At the PBE0-D3(BJ) level, the gas-phase reaction GeF2(OH)2 → GeF(OH)2 + F shows an interatomic distance from germanium to the fluorine atom of the leaving ligand in the reactant of 1.711 Å, a Σ(Wiberg-Mayer bond orders) to the leaving ligand of 0.66, a relaxed force constant of the cleaved bond, before cleavage of 468 N/m, a net Bader charge on the leaving group in the reactant of -0.72 e and a vertical electronic dissociation energy (unrelaxed fragments) of 528 kJ mol⁻¹.